Computed values

Calculations on PtIrGe₂ in P2₁/m, No. 11 with DFT-r2SCAN yield an electrons per atom (filled shells, Ge 4p) of 2.7 and a band centre from the Fermi level (filled shells, Ge 4p) of -4.48 eV.
Calculations on C7H8N2O8 in P-1 with r2SCAN+rVV10 yield an electron density of states mass of 6.0 m_e, an effective density of conduction states at 300 K of 3.6e+20 per cm³, a distance to the next conduction band of 0.18 eV, a hole mass of 10 m_e, a hole density of states mass of 13 m_e and an effective density of valence states at 300 K of 1.1e+21 per cm³.